Calculated properties

Q: What does PBEsol give for Sc₂VAlO₆ (R3, No. 146)?
A: The volume is 10.2 Å³ per atom.

Q: What does LDA give for Ag₂CdSnSe₄ (Ama2, No. 40)?
A: The density of states within about 0.4 eV of the Fermi level is 0.352 states/eV per atom.